First-principles data

W substituting for Al at the coincidence interface of Al-terminated θ-CuAl2(001) with Ti(0001), one solute atom per 1.08 nm², matched at 3:15 surface cells, rotated by 15°, Ti strained by 0.1% and -3.6%; DFT-PBEsol (remark: not checked against measurements; an idealized interface, with no sites tried inside the Ti; the partner has distorted; the interface was relaxed in a higher electronic state); E$_{seg}$ at the most stable segregation site, relative to a substitutional site in bulk CuAl$_2$ (negative if bound): -0.87 eV
Sn substituting for Al at the coincidence interface of Al-terminated θ-CuAl2(001) with two sheets of graphene, one solute atom in 1.08 nm², cells matched 3:20 at the surfaces, in-plane twist 15°, graphene strains 3.5% and -0.4%; rev-vdW-DF2 (remark: not checked against measurements; an idealized interface, with no sites tried inside the graphene); E$_{seg}$ at the most stable segregation site, relative to a substitutional site in bulk CuAl$_2$ (negative if bound): -0.61 eV
nickel substituting for aluminum at the coincidence interface between Al-terminated θ-CuAl$_2$(001) and O-terminated α-quartz SiO$_2$(0001), areal solute density 1/1.08 nm⁻², commensurate 3:5 surface cells, θ = 15°, ε(SiO$_2$) = 3.5%, -0.4%; RPBE (remark: not checked against measurements; an idealized interface, with no sites tried inside the SiO2; the partner has distorted; may depend strongly on the coverage; the solute relaxes over 1 Å off that site); E$_{seg}$ at the most stable segregation site, relative to a substitutional site in bulk CuAl$_2$ (negative if bound): -0.94 eV
Si substituting for Al at the metastable form of the coincidence interface of Al-terminated θ-CuAl2(001) with Ta-terminated WC-type TaN(0001), one solute atom per 1.08 nm², matched at 3:15 surface cells, rotated by 15°, TaN strained by 0.1% and -3.7%; RPBE (remark: not checked against measurements; an idealized interface, with no sites tried inside the TaN; the clean interface may be only metastable); E$_{seg}$ at the most stable segregation site, relative to a substitutional site in bulk CuAl$_2$ (negative if bound): -0.34 eV
Ag substituting for Al at the Σ5 (310)[001] symmetric tilt grain boundary in θ-CuAl2, one solute atom per 0.91 nm²; DFT-r2SCAN (remark: not checked against measurements); E$_{seg}$ at the most stable segregation site, relative to a substitutional site in bulk CuAl$_2$ (negative if bound): -0.49 eV